Calculated properties

crystal & system & method & e²qQ/h of ²⁷Al [MHz] & Voronoi spin population of the atom [electrons] \\
\hline
AlN & N$_{i}$-N$_{i}$, charge +1, spin 1/2, about C1 symmetry, nucleus: Al with 4 N at 1.87 to 1.88 Å, 2.66 Å from the atom with the most spin & DD-PBE0 on HSE06 geometries & 5.07 & 0.006 \\